First-principles data

Compound  Symmetry  Theory  Fermi-level DOS including spin-orbit effects [per eV per atom]  Cohesive energy with SOC [eV per atom]
trigonal LaHfNi2Si2  P-3m1  DFT-r2SCAN  0.52  5.55
cubic ScTiRhIr  F-43m  DFT-r2SCAN  0.80  6.02